Simulation summary

a-Si$_{3}$N$_{4}$ with 4.3 NH$_{2}$/nm² and 4.3 NH/nm², reaction PH2(tBu) → C4H10P* + H* (by P-H scission, with the H going to the surface's N, opening one of the surface's Si-N bonds; PH2(tBu) = (tert-butyl)phosphine), 1.16 nm² surface unit cell, gas-phase pressure of 10 Pa | transition-state theory on optB88-vdW//r2SCAN+rVV10 (remark: r2SCAN+rVV10 missed its lab check on sticking probabilities; its edge-sharing tetrahedra may be unusually reactive; one patch of a glass that a learned potential made; the slab has a lower form) | Arrhenius E$_{a}$ of the reaction from the adsorbed state at 250 °C 1.81 eV | log10[k(250 °C)/s⁻¹] for the adsorbed precursor state reacting -6.0 | log10 of the backward rate constant (s⁻¹) at 250 °C 4.1 | log10 of the forward rate per site in s⁻¹ at 250 °C, ignoring the reverse reaction -12.8
Ru(0001) (clean surface), reaction Hf(NMe2)4 → C8H23HfN4* + H* (by C-H scission; Hf(NMe2)4 = tetrakis(dimethylamido)hafnium) at a full inhibitor layer of benzotriazole (bound by benzotriazole → C6H5N3*; 1.9 per nm²), less one molecule per cell,, 1.57 nm² surface unit cell, gas-phase pressure of 10 Pa | transition-state theory on r2SCAN+rVV10 (remark: not checked against measurements; with estimated vibrations) | Arrhenius E$_{a}$ of the reaction from the adsorbed state at 250 °C 0.38 eV | log10 of the frequency factor for reaction of the adsorbed molecule in s⁻¹ at 250 °C 13.1 | log10[k(250 °C)/s⁻¹] for the adsorbed precursor state reacting 9.5 | log10 of the backward rate constant (s⁻¹) at 250 °C 4.9 | log10 of the reactive sticking probability at 250 °C 0.0
amorphous SiO2 with 4.1 OH per nm², reaction O-H* + SiMe2(tBu)(NMe2) → O-SiMe2(tBu)* + HNMe2 (SiMe2(tBu)(NMe2) = (tert-butyl)(dimethylamino)dimethylsilane), 1.45 nm² cell, gas at 10 Pa | transition-state theory on HSE06-D3(BJ)//r2SCAN+rVV10 (remark: r2SCAN+rVV10 missed its lab check on sticking probabilities; a lower path may exist; one patch of a glass that a learned potential made; the slab has a lower form) | Arrhenius E$_{a}$ of the reaction from the adsorbed state at 250 °C 0.89 eV | log10[k(250 °C)/s⁻¹] for the adsorbed precursor state reacting 3.5 | log10 of the backward rate constant (s⁻¹) at 250 °C -2.6 | log10 of the reactive sticking probability at 250 °C -5.8
amorphous Al2O3 with 7.2 OH per nm², reaction [C4H10O3P]* + Mo(PhEt)2 → [C4H10O3P]Mo(PhEt)* + PhEt (Mo(PhEt)2 = bis(ethylbenzene)molybdenum) at a full inhibitor layer of butylphosphonic acid (bound by BuPO3H2 + OH* → PC4H10O3* + H2O; 5.4 per nm²), less one molecule per cell,, 1.11 nm² cell, gas at 10 Pa | transition-state theory on HSE06-D3(BJ)//r2SCAN+rVV10 (remark: not checked against measurements; crowded by its periodic images; from a constrained structure, not a true saddle; one patch of a glass that a learned potential made; the products lie above the transition state; the reference layer relaxed to a lower form; the slab has a lower form; with estimated vibrations) | Arrhenius E$_{a}$ of the reaction from the adsorbed state at 250 °C 2.56 eV | log10[k(250 °C)/s⁻¹] for the adsorbed precursor state reacting -12.5